GGA-PBEsol gives Sr3Ti2O7:K,Ta (RP structure, 1 K_Sr and 1 Ta_Ti per 2 f.u.) (lowest arrangement found, stress-free, space group Amm2, the ideal Ruddlesden-Popper cell's axes a ≤ b) (remark: not checked against measurements; its symmetry isn't settled; includes local shifts around the defects) a site-averaged Ti polar displacement δ_a of 0.000 angstrom, an average b-axis polar displacement of titanium atoms of 0.000 angstrom and an average polar displacement of Ti along c of 0.020 angstrom.

r2SCAN+rVV10 predicts that a rutile cell of 8 TiO2 formula units with 2 Ti replaced with Sc and 1 O atom removed (most stable configuration found, (110)-oriented film, -2% in-plane biaxial strain, Imm2 symmetry, axes of the ideal rutile cell (a ≤ b)) (remark: not checked against measurements; for one orientation of the dopants; undoped rutile TiO2 comes out much too soft; includes local shifts around the defects) has a site-averaged Ti polar displacement δ_a of 0.072 angstrom, an average b-axis polar displacement of titanium atoms of 0.072 angstrom, an average polar displacement of Ti along c of 0.000 angstrom and an ionic dipole moment per unit volume from formal charges of 10.1 μC/cm2.